Computed values

TaFe2Al5 (I4/mmm) by DFT (r2SCAN) => real part of the dielectric constant at a wavelength of 633 nm 5.4, imaginary part of the dielectric function at 633 nm 23
C28H40B2N8Ni (P-1) by r2SCAN+rVV10 shifted to the HSE06 gap => direct absorption onset at α = 1 μm⁻¹ 5.85 eV, computed absorption threshold measured from the band-gap energy 1.18 eV, direct absorption onset at α = 10 μm⁻¹ 6.32 eV, direct absorption coefficient at 589 nm 0.00 per μm, η_max of an ideal 0.5 μm thick solar cell (direct transitions only) 0.0 %